DFT results

SG4 gives Cu3Au3Ag2In6Sn2 (space group Fmm2, no. 42) (remark: doubtful: it includes the strain energy of another functional's geometry) a mixing energy relative to Au3AgIn3Sn and Cu3AgIn3Sn in the Pmm2 structure of 11.59 meV atom⁻¹.

PBEsol predicts that Cu5AuAg2In6Sn2 (space group Fmm2, no. 42) has a mixing energy relative to Au3AgIn3Sn and Cu3AgIn3Sn in the Pmm2 structure of 8.334 meV atom⁻¹.